Simulation summary

Compound  Space group  System  Theory  Remark  Result
Ga-Zn-O in the amorphous phase (Ga:Zn at. ratio 5:1)  -  O atom (bonded to 3 Ga; 2.74 Å from the defect) at an O vacancy holding two H (charge +2; as one H on metal and a hydroxyl; the missing O was bonded to 3 Ga; nearest metals Ga at 1.8 Å, Ga at 1.8 Å, Ga at 2.5 Å, Ga at 3.3 Å and Ga at 3.4 Å)  r²SCAN  such values missed their lab check; a learned potential made the glass  nuclear quadrupole coupling constant C_Q of ¹⁷O 5.10 MHz; quadrupolar asymmetry 0.51
diamond-cubic Ge  Fd-3m  Ag on Ge's site, in its lowest form at each charge  DD-r2SCAN  the spin is unsure  relaxation volume in charge state 0 6.1 Å³; slope of the defect formation energy versus biaxial strain in the (001) plane (tensile positive) for charge state 0 -37 meV/%; dE_f/dε (uniaxial stress ∥ [110], tensile ε > 0, q = 0) -18 meV/%
In-Zn-O in the amorphous phase (In:Zn at. ratio 5:1)  -  Zn atom (bonded to 4 O; 2.25 Å from the defect) at interstitial H (charge -1; as H on metal; nearest metals In at 1.8 Å, In at 1.9 Å, Zn at 2.2 Å, Zn at 3.5 Å and In at 3.5 Å)  r²SCAN  not checked against measurements; a learned potential made the glass; usually not the lowest form at this charge; without the cell's charged background, about 0.2 eV higher per unit of positive charge; with the core hole its sign may differ  initial-state Zn 1s core-level binding energy shift relative to the Zn average in the defect-free film -0.06 eV; Zn 1s BE shift (initial state only, same atom, defective minus pristine) 0.02 eV
anatase (TiO2)  -  oxygen-site vacancy paired with interstitial hydrogen, charge +1, C2v symmetry, local vibrational mode: the highest of 2  PBEsol at r2SCAN's lattice  the H fills the vacancy  harmonic mode frequency ω (72-site supercell, Brillouin zone sampled at one point) 1252 cm^-1
GaSb  F-43m  oxygen interstitial at the Sb-core 90-degree Shockley partial, Burgers vector 1/6⟨112⟩, line along ⟨110⟩, glide plane (111), core structure: glide set, with the double-period reconstruction, one defect per 17.3 Å of line  r²SCAN  not checked against measurements  ε(0/-2) − E_VBM,bulk at the core 0.25 eV
loss of CH3CH(CH2)CH3 from Al(CH3CH(CH2)CH3)2(EtCp)* to give Al(CH3CH(CH2)CH3)(EtCp)* and CH3CH(CH2)CH3* on the Al termination of Ni2Al3(10-11)  -  -  harmonic transition-state theory on rev-vdW-DF2  this method missed its lab check on barriers; the barrier may be too low, as DFT didn't follow the whole path  common logarithm of the reaction probability per molecule striking the surface from the gas at 300 °C 0.0
a Ga dangling bond (backed by two As and one O) with Ge in place of the Ga near the interface of Al2O3 on cation-terminated In0.5Ga0.5As(001)  -  0.3 Å into the In0.5Ga0.5As from interface 2, the lower cation-terminated (001) face of In0.5Ga0.5As against Al2O3  HSE06  one site in one model; one charge is only metastable; this method missed its lab check  E(0/-1) − E_V, with E_V of In0.5Ga0.5As 1.95 eV
amorphous In-Zn oxide (In:Zn = 1:3)  -  In atom (bonded to 4 O and 1 H; to 5 O without the defect; 1.87 Å from the defect) at interstitial H (charge -1; as H on metal; nearest metals Zn at 1.6 Å, In at 1.9 Å, Zn at 2.7 Å, Zn at 3.0 Å and Zn at 3.1 Å)  HSE06 on r2SCAN geometries  such values missed their lab check, which had only other elements; a learned potential made the glass; usually not the lowest form at this charge  nuclear quadrupole interaction constant C_Q(¹¹⁵In) -52 MHz